Calculated properties

We ran HSE06 on r2SCAN geometries on Ge (Fd-3m) substitutionally doped with 1.4×10²¹ cm⁻³ P (3.12 at.%) (periodic array of neutral dopants, at the undoped r2SCAN lattice, no spin-orbit coupling, conduction band edge taken at L) (remark: not checked against measurements; the band edge that is followed isn't the host's outermost in this method) and found that its calculated host Eg without dopants is 0.733 eV.
When ZnO (P63mc) with Ti on 6.25% of the Zn sites (2.6×10²¹ cm⁻³) (periodic array of neutral dopants, at the undoped r2SCAN lattice, no spin-orbit coupling) is calculated with TASK on r2SCAN geometries (remark: not checked against measurements), the calculated host Eg without dopants is 2.068 eV.
When tellurium-doped 4H-SiC (P6_3mc) containing 1.3×10²¹ cm⁻³ of substitutional Te_Si (2.78% of that sublattice) (periodic array of neutral dopants, site beside 4 C (quasi-cubic), at the undoped r2SCAN lattice, site symmetry m, no spin-orbit coupling) is calculated with LAK on r2SCAN geometries (remark: not checked against measurements), the calculated host Eg without dopants is 3.008 eV.
We ran LAK on r2SCAN geometries on InAs (space group F-43m) doped with Sn to 1.1×10²¹ cm⁻³ (6.25% substitution of In) (periodic array of neutral dopants, at the undoped r2SCAN+rVV10 lattice, no spin-orbit coupling) (remark: not checked against measurements) and found that its calculated host Eg without dopants is 0.589 eV.
We ran HSE06 on r2SCAN geometries on In2O3 in the Ia-3 structure with 3.12% substitution of In by Ta (9.5×10²⁰ cm⁻³) (periodic array of neutral dopants, site beside 6 O, at the undoped r2SCAN lattice, site symmetry 2, no spin-orbit coupling) (remark: not checked against measurements) and found that its calculated host Eg without dopants is 2.587 eV.
We ran HSE06 on r2SCAN geometries on arsenic-doped 4H-SiC (P6_3mc) containing 1.3×10²¹ cm⁻³ of substitutional As_C (2.78% of that sublattice) (periodic array of neutral dopants, site beside 4 Si (hexagonal), at the undoped r2SCAN lattice, site symmetry 3m, no spin-orbit coupling) (remark: not checked against measurements) and found that its calculated host Eg without dopants is 3.137 eV.
We ran LAK on r2SCAN geometries on crystalline InGaZnO4 (R3m) containing 7.7×10²⁰ cm⁻³ of substitutional Sb on 6.25% of the Zn positions (crystal with Ga and Zn in separate layers, periodic array of neutral dopants, at the undoped r2SCAN lattice, site symmetry m, no spin-orbit coupling) (remark: not checked against measurements) and found that its calculated host Eg without dopants is 1.978 eV.
When La-doped β-Ga2O3 (C2/m, 8.33% of Ga sites substituted, 3.2×10²¹ cm⁻³) (periodic array of neutral dopants, site beside 6 O, at the undoped r2SCAN lattice, no spin-orbit coupling) is calculated with r²SCAN (remark: not checked against measurements), the calculated host Eg without dopants is 2.965 eV.
We ran HSE06 on r2SCAN geometries on InGaZnO4 (space group R3m) doped with 3.1×10²¹ cm⁻³ Ti on 25% of the Zn sites (crystal with Ga and Zn in separate layers, periodic array of neutral dopants, at the undoped r2SCAN lattice, no spin-orbit coupling) (remark: not checked against measurements) and found that its calculated host Eg without dopants is 2.996 eV.
We ran TASK on r2SCAN geometries on InAs (space group F-43m) doped with S to 1.1×10²¹ cm⁻³ (6.25% substitution of As) (periodic array of neutral dopants, at the undoped r2SCAN+rVV10 lattice, no spin-orbit coupling) (remark: not checked against measurements) and found that its calculated host Eg without dopants is 0.654 eV.
When nitrogen-doped GaAs (F-43m) with a dopant concentration of 6.9×10²⁰ atoms/cm³ (3.12% of the arsenic replaced) (periodic array of neutral dopants, at the undoped r2SCAN lattice, no spin-orbit coupling) is calculated with LAK on r2SCAN geometries (remark: not checked against measurements), the calculated host Eg without dopants is 1.414 eV and the energy separation of filled and empty bands in the doped crystal at the calculated k-points is 0.779 eV.
We ran TASK on r2SCAN geometries on InAs (space group F-43m) doped with Ge to 1.1×10²¹ cm⁻³ (6.25% substitution of In) (periodic array of neutral dopants, at the undoped r2SCAN+rVV10 lattice, no spin-orbit coupling) (remark: not checked against measurements) and found that its calculated host Eg without dopants is 0.674 eV.